formula  space group  system  functional  G [GPa]  Young's modulus E [GPa]
GdCr2Si2C  P4/mmm, No. 123  -  r2SCAN  104  254
SrAuF  P4/nmm, No. 129  -  r2SCAN  10  29
U2Fe2Sn  P4/mbm, No. 127  treated as non-magnetic  r2SCAN  44.1  121
CrOs2Be  Fm-3m, No. 225  -  r2SCAN  131  343
SrPtB  P213, No. 198  -  r2SCAN  18  51
Cs2GeN2  C2/m, No. 12  treated as non-magnetic  r2SCAN+rVV10  14  36
Sc2Cu2Be15  C2/m, No. 12  -  PBE  103  238
RbIn2SbO6  P1, No. 1  -  r2SCAN  25  64
Eu2ON  P4/mmm, No. 123  -  r2SCAN  71  177
Eu2GaO4  I4/mmm, No. 139  -  r2SCAN  85  218
VNiB  Pnma, No. 62  -  PBE  164.4  407
rock-salt thorium monophosphide  -  -  r2SCAN  58  149
L12 NbRu3  Pm-3m  -  PBE  128  333
antiperovskite Lu3InN  Pm-3m  -  r2SCAN  80  190
Eu2YBe2Si4  P-3m1  -  r2SCAN  64  149
CsV2O5  Pmmn, No. 59  -  r2SCAN  24  62
V2MnSi6  C222, No. 21  -  r2SCAN  161.2  374
LuAcWO6  P-31c, No. 163  -  r2SCAN  51  134
YbHCl  P4/nmm, No. 129  -  r2SCAN  31.7  78
AgReS4  I222  -  r2SCAN+rVV10  11  29
Li4Sc2Nb2C3  P-3m1, No. 164  -  r2SCAN  28.9  71.8
U2Hf  P63/mmc, No. 194  treated as non-magnetic  r2SCAN  79.6  194
YPd2Si2  I4/mmm  -  r2SCAN  59.5  157
RbNaTiO3  C2/c  -  r2SCAN  21.8  59
Ti4Nb3Ga  P4/mmm, No. 123  -  PBE  33  92
NaTi2VO6  Cmcm, No. 63  -  r2SCAN+rVV10  34  89
HoOI  P4/nmm, No. 129  -  r2SCAN+rVV10  27  65
Ni3O5  C2/c  -  PBE  75  199
BeMnAl2O6  Pmn21, No. 31  -  r2SCAN+U  145  356
sodium monouranate  Cmmm, No. 65  -  r2SCAN  28  69
YKrCl3  Pm-3m, No. 221  -  r2SCAN+rVV10  22  56
UTc2  Cmcm, No. 63  -  r2SCAN  20  58